Calculated properties

* orthorhombic Sc2Cu4AlGa5 (space group Cmmm, orthorhombic): DFT-HSE06 (remark: doubtful: the cell and its end members may not have kept one structure) ScCu2Al3–ScCu2Ga3 mixing energy (P6/mmm endmembers as reference) -7.437 meV atom⁻¹